Computed values

* Sc2FeRh5B2 [P4/mbm]: DFT (PBEsol) electronic density of states near the Fermi level (within about 0.4 eV) 0.474 states/eV per atom, spin polarization P close to the Fermi level -18.48 %, maximum site-projected spin moment 3.192 μ_B
* Zr6BI12 [R-3]: DFT (PBEsol) electronic density of states near the Fermi level (within about 0.4 eV) 0.167 states/eV per atom
* LaY2In [I-4m2], neutral In vacancy, 36-atom cell: HSE06 hybrid DFT electronic density of states near the Fermi level (within about 0.4 eV) 0.969 states/eV per atom
* Ti3IrPdIn3 [P-6], Zr-for-Ti substitution (Zr_Ti), 1 in 9: r2SCAN meta-GGA electronic density of states near the Fermi level (within about 0.4 eV) 0.616 states/eV per atom
* TiCu2Ga [Fm-3m], Zn-for-Cu substitution (Zn_Cu), 1 in 16: DFT-LDA electronic density of states near the Fermi level (within about 0.4 eV) 0.471 states/eV per atom
* perovskite strontium ferrate(IV), Al-for-Fe substitution (Al_Fe), 1 in 8: DFT (PBEsol) electronic density of states near the Fermi level (within about 0.4 eV) 0.230 states/eV per atom, total magnetization of the cell 23.52 μ_B, maximum site-projected spin moment 2.721 μ_B
* YScZnIn [P42/mmc]: DFT (PBEsol) electronic density of states near the Fermi level (within about 0.4 eV) 0.721 states/eV per atom, Hill shear modulus 35.56 GPa, E_VRH 91.38 GPa, elastic stiffness constant C11 135.6 GPa, elastic stiffness constant C12 15.86 GPa, elastic stiffness constant C13 60.73 GPa
* MoAl4 [Cm], Bi substituting for Al (site 1 of 7), 8.33% Bi: DFT (PBEsol) electronic density of states near the Fermi level (within about 0.4 eV) 0.321 states/eV per atom